Computed values

## amorphous In-Ga-Zn oxide (In:Ga:Zn = 1:4:1), O atom (bonded to 1 In and 2 Ga; 3.13 Å from the defect) at interstitial H (charge -1; as H on metal; nearest metals Ga at 1.8 Å, In at 1.9 Å, Ga at 2.8 Å, Ga at 3.0 Å and Zn at 3.2 Å)
r2SCAN results
remark: not checked against measurements; a learned potential made the glass; usually not the lowest form at this charge; without the cell's charged background, about 0.2 eV higher per unit of positive charge; with the core hole its sign may differ
O 1s binding energy shift without final-state effects, relative to the O average in the defect-free film: -0.56 eV
initial-state contribution to the O 1s binding energy shift, referenced to the same atom with no defect present: -0.04 eV

## zinc blende GaN with Cr on 4.17% of the cation sites, stress-free, one quasi-random Ga46Cr2N48 cell
r2SCAN+rVV10 results
mean Bader net atomic charge on gallium: 1.65 e
mean Bader net atomic charge on chromium: 1.59 e
mean Bader net atomic charge on nitrogen: -1.65 e

## amorphous oxide of In and Ga in the atomic ratio 3:1, Ga atom (bonded to 4 O; 2.58 Å from the defect) at interstitial H (charge -1; as a hydroxyl; nearest metals Ga at 2.3 Å, In at 2.4 Å, Ga at 2.6 Å, In at 2.6 Å and In at 3.4 Å)
HSE06 on r2SCAN geometries results
remark: such values missed their lab check; a learned potential made the glass; it may ionize in a larger cell; metals trap two of the electrons, and in HSE06 such forms are almost never as stable as charge +1
gallium-71 quadrupolar coupling C_Q: -16.3 MHz

## hafnium diboride (P6/mmm, No. 191), one F atom captured by the Hf monovacancy, F coordination: 6 B + 2 Hf
r2SCAN+rVV10 on rescaled r2SCAN geometries results
remark: not checked against measurements
interstitial F–vacancy binding energy without zero-point correction (positive = attractive): 3.07 eV
Eb(F–vacancy) for interstitial F (positive = bound, incl. r²SCAN ZPE): 3.11 eV

## alpha-Al2O3 (R-3c), interstitial Ni, neutral, 1e20 defects/cm³, averaged over directions
PBEsol (partly with r2SCAN force constants) + T-matrix and Boltzmann transport results
remark: the same calculation in r2SCAN missed its lab check
lattice thermal conductivity κL at 200 K: 35.5 W m⁻¹ K⁻¹
lattice thermal conductivity κL at 400 K: 18.6 W m⁻¹ K⁻¹
lattice thermal conductivity κL at 600 K: 13.1 W m⁻¹ K⁻¹

## boron nitride (F4̄3m, No. 216), point defect Heᵢ, at the global minimum of its migration energy profile
PBEsol results
remark: not checked against measurements
diagonal component of the isotropic elastic dipole tensor, P11 = P22 = P33 (charge state 0, positive for lattice expansion): 9.5 eV

## rutile tin dioxide (P4₂/mnm, No. 136), point defect Tc(Sn), M_tot = 2 μ_B at q = +1, M_tot = 3 μ_B at q = 0
DD-r2SCAN + one-dimensional multiphonon theory with HSE06 coupling results
remark: other routes probably dominate; such values missed their lab check badly, and real capture can be far faster
direct NMP electron capture cross section, 300 K, charge state +1: 9.7e-22 cm²

## amorphous oxide of Ga and Zn in the atomic ratio 1:5, Zn atom (bonded to 5 O; to 4 O without the defect; 3.56 Å from the defect) at interstitial H (charge -1; as H on metal; nearest metals Zn at 1.6 Å, Zn at 1.7 Å, Ga at 3.3 Å, Zn at 3.4 Å and Zn at 3.5 Å)
LAK on r2SCAN geometries results
remark: such values missed their lab check; a learned potential made the glass; usually not the lowest form at this charge; includes a lasting rearrangement of the glass
⁶⁷Zn quadrupole coupling constant (C_Q): 16.0 MHz

## a free-standing (0001) film of 6 cation layers cut from hexagonal (P-3m1) La2O3, indexed on a 3.9 × 3.9 × 6.1 Å cell, 2×2 cell, bare, doped with 1 Y for La per 53 Å² cell, dopants in the outermost cation layer
r2SCAN+rVV10 results
remark: not checked against measurements
solution energy (taking up bixbyite Y2O3 and giving off hexagonal La2O3): 0.637 eV per Y
ΔE_vac(doped) − ΔE_vac(undoped) with ΔE_vac taken as dopant-side face minus far face: -0.12 eV

## the aqueous oxidation of the Si-H bond of SiH2(CH3)-H (a cluster model of hydrogen-rich SiC or SiCO) by H2O2, 3 further explicit waters, etchant at 1 mol/L, one-step oxidation
ωB97M-V/SMD//B3LYP-D4 results
remark: this method missed its lab check
gas-phase ΔEel part of the activation Gibbs energy at 25 °C: 82.8 kJ/mol
continuum solvation contribution to the Gibbs energy of activation at 25 °C: 19.2 kJ/mol
zero-point correction to the Gibbs free energy barrier at 25 °C: -1.8 kJ/mol
thermal enthalpy correction to ΔG‡ (excluding ZPE) at 25 °C: 0.2 kJ/mol
−TΔS‡ at 25 °C: 43.4 kJ/mol

## (0001)-oriented β-Si₃N₄ with 6.0 NH₂ and 6.0 NH surface species per nm², band of the rock of NH2 bonded to Si (mixed with the Si-N stretch of NH2 bonded to Si; the higher in wavenumber of 2 such; 4 modes per cell) at the reacting site after the step N-H* + MoF6 → N-MoF5* + HF, cell area 1.5 nm²
r2SCAN+rVV10 results
remark: other bonds also changed, which the equation doesn't show; the product may have lower forms
assigned motion's contribution to the vibrational band: 66 %

## amorphous multicomponent oxide with In, Ga and Zn cations in a mole ratio of 1:1:4, Zn atom (bonded to 4 O at 1.89 to 2.35 Å), melt-quench model no. 6, without defects
r2SCAN with semicore states results
remark: such values missed their lab check; a learned potential made the glass
⁶⁷Zn quadrupole coupling constant (C_Q): 35.9 MHz